According to r2SCAN, the (10-11) hexagonal PaOs3B surface (P-6m2) has a surface energy of 1.88 J/m².